Simulation summary

compound	symmetry	functional	result
Zr-Pd-Pt-In compound ZrPdPtIn	F4̄3m	r2SCAN	minimum Pt–In interatomic distance 2.85 Å; minimum Zr–Pd interatomic distance 2.85 Å
W-Co-Rh compound W₂Co₃Rh₃	Pm	r2SCAN	minimum W–Co interatomic distance 2.55 Å; minimum Co–Co interatomic distance 2.57 Å; minimum W–Rh interatomic distance 2.57 Å; minimum Co–Rh interatomic distance 2.58 Å